Simulation summary

Compound  Space group  Functional  net magnetic moment μ [μ_B/atom]
BaCaAl8  P4/mmm, #123  r²SCAN  0.00
Tl4SiS4  Cc, #9  HSEsol  0.00